Simulation summary

Formula & Theory & Remark & Work of separation [J/m²] \\
\hline
Σ7 (111) twist grain boundary in diamond-cubic C & DFT-PBEsol & not checked against measurements; the cut leaves faces that lie above the crystal's plain ones & 9.04 \\
the Σ11 (113)[1-10] symmetric tilt grain boundary in fcc Au & DFT-PBEsol & not checked against measurements & 2.27 \\
Σ33 [1$\bar{1}$0](225) symmetric tilt boundary in NiAl (CsCl structure) & DFT-r2SCAN & not checked against measurements; a lower structure may exist; may depend on the cell's size & 3.58 \\
Σ61 (650)[001] symmetric tilt grain boundary in diamond-cubic Si & DFT-PBEsol & not checked against measurements; may depend on the cell's size & 2.69 \\
Σ3 [1$\bar{1}$0] (77$\bar{2}$)/(1 1 10) asymmetrical tilt grain boundary in bcc molybdenum & DFT-PBEsol & not checked against measurements & 5.43 \\
Σ11(332)[1$\bar{1}$0] STGB in bcc Fe & DFT-r2SCAN & not checked against measurements; r2SCAN probably overstates its magnetism & 4.09 \\
the (21-31) twin boundary in WC-type MoP & DFT-PBEsol & not checked against measurements & 3.63 \\
Σ27 (115)[1-10] symmetric tilt grain boundary in CsCl-type IrAl & DFT-PBEsol & not checked against measurements & 4.01 \\